Simulation summary

ZnSnO3 (R32), ε_biax = -1.2% in the (0001) plane by DFT-PBE => E(ε) − E(0) 3.529 meV/atom, ⟨σ∥⟩ (tension positive) -3.773 GPa
Pb4S3Se (R-3m), -0.8% uniaxial strain along [0001] by DFT-PBE => E(ε) − E(0) 0.285 meV/atom, σ (uniaxial, tension positive) -0.407 GPa
TiNi2AuZn2 (P4mm), -2.4% biaxial strain in the (100) plane by PET-OMAD-S (machine-learned potential) => E(ε) − E(0) -0.523 meV/atom, ⟨σ∥⟩ (tension positive) 0.049 GPa
BaSrZr2O6 (Fm-3m), +1.6% biaxial (111) strain at constant perpendicular cell length by PET-MAD-S 1.6 (machine-learned potential) => E(ε) − E(0) 8.148 meV/atom, ⟨σ∥⟩ (tension positive) 5.423 GPa
CuGaW2O8 (P2), -3% uniaxial deformation along [100] by PET-OMat-S (machine-learned potential) => E(ε) − E(0) 4.849 meV/atom, σ (uniaxial, tension positive) -4.584 GPa
Y3Sc3InN7 (R3m), +3% uniaxial strain along [0001] by PET-OMat-S (machine-learned potential) => E(ε) − E(0) 11.04 meV/atom, σ (uniaxial, tension positive) 9.168 GPa
HfSnSeS3, isolated sheet, uniaxially strained in-plane by +1.6%, normal to a shortest lattice vector by DFT-PBE => E(ε) − E(0) 1.601 meV/atom, σ2D (uniaxial, tensile positive) 0.867 N/m
SnSi3 (P3m1), +1.6% uniaxial strain along [11-20], other dimensions held by PET-OMAD-S (machine-learned potential) => E(ε) − E(0) 2.106 meV/atom, σ (uniaxial, tension positive) 1.817 GPa